Ca2Pt3In [R-3m] / DFT (r2SCAN) / ε″ (interband, 3 eV): 8.1 / ε″ (interband, 5 eV): 4.7
PtTi2Se6 [C2/m] / r²SCAN+rVV10 / ε″ (interband, 0.5 eV): 9.1 / ε″ (interband, 0.75 eV): 16 / ε″ (interband, 1 eV): 16 / ε″ (interband, 1.25 eV): 12 / ε″ (interband, 1.5 eV): 9.9 / ε″ (interband, 2 eV): 9.4